First-principles data

| Compound | System | Theory | Remark | Result |
|---|---|---|---|---|
| Ru(CH3CH(CH2)CH3)Cl3* → Ru(CH3C(CH2)CH3)Cl3* + H* on the Al-terminated RuAl(100) surface | - | rev-vdW-DF2 | the barrier may be too low, as DFT didn't follow the whole path | C-H separation at the saddle point for the dissociating bond 1.77 angstrom; abs(ν_imag) at the TS, rigid slab 178 cm^-1; Bader charge on the adsorbate in the transition state (net) -2.17 e; ZPE correction to the forward barrier -0.09 eV |
| corundum-type gallium sesquioxide | Na at an interstitial site (Na_{i}), using elemental reference phases for the atomic chemical potentials | r²SCAN with HSE06 band edges | a lower state may be missing; not checked against measurements | defect formation energy E^f for a mid-gap Fermi level 0.46 eV; q minimizing the formation energy E_f(q) at E_F = E_g/2 above the VBM 1 e |
| gas-phase dissociative electron attachment e⁻ + Al(CH2tBu)Cl2 → AlCl2⁻ + CH2tBu | - | ωB97M-V//ωB97X-D3(BJ) | not checked against measurements | thermochemical threshold E_th(0 K) 1.12 eV |
| gas-phase reaction BH2F → BHF + H | - | r²SCAN+rVV10//PBE0-D3(BJ) | not checked against measurements | enthalpy change for the reaction at 298 K 415.6 kJ mol⁻¹ |